Within LAK on r2SCAN geometries, an O atom (neighbours Ga at 1.80 Å (which has 4 O), Zn at 1.94 Å (4 O), Zn at 1.96 Å (4 O); 2.43 Å from the defect) at interstitial H (charge 0; as H on metal; nearest metals Zn at 1.8 Å, Ga at 2.3 Å, Zn at 2.4 Å, Ga at 2.5 Å and Ga at 3.3 Å) in a-InGaZnO4 (cooling rate 270 K/ps) (remark: a learned potential made the glass; the structure isn't a minimum in HSE06; this form is never the stable one in HSE06) is found to have an isotropic ¹⁷O hyperfine constant a_iso of -36.6 MHz, a smallest-magnitude principal value of the ¹⁷O hyperfine tensor of -22.0 MHz, a ¹⁷O hyperfine principal value (intermediate in magnitude) of -22.2 MHz and a ¹⁷O hyperfine coupling A_zz (largest-magnitude principal value) of -65.6 MHz.
Within HSE06 on r2SCAN geometries, an O atom (neighbours Ga at 1.83 Å (which has 3 O), Zn at 1.94 Å (4 O), Zn at 1.97 Å (4 O); 2.73 Å from the defect) at an O vacancy (charge +1; the missing O was bonded to 1 In, 1 Ga and 2 Zn; nearest metals Zn at 1.8 Å, Ga at 1.9 Å, In at 2.2 Å, Zn at 2.4 Å and In at 3.4 Å) in a-InGaZnO (In:Ga:Zn = 1:1:2) (remark: not checked against measurements; a learned potential made the glass; it may ionize in a larger cell; this form is never the stable one in HSE06) is found to have an isotropic ¹⁷O hyperfine constant a_iso of -50.1 MHz, a smallest-magnitude principal value of the ¹⁷O hyperfine tensor of -38.4 MHz, a ¹⁷O hyperfine principal value (intermediate in magnitude) of -38.7 MHz and a ¹⁷O hyperfine coupling A_zz (largest-magnitude principal value) of -73.4 MHz.